Computed values

[r²SCAN+rVV10 with HSE06 band edges] CoSi2(110) (Fm-3m)/ZrO2(110) (Pca21) interface (remark: this method failed a lab check: a barrier's change between two metals on one substrate): n-type barrier height = 1.63 eV, p-type barrier height = 3.88 eV
[r²SCAN+rVV10 with HSE06 band edges] P63mc MoN(10-10) on C2/c V2Se9(110) (remark: this method failed a lab check: a barrier's change between two metals on one substrate): n-type barrier height = 0.53 eV, p-type barrier height = 1.01 eV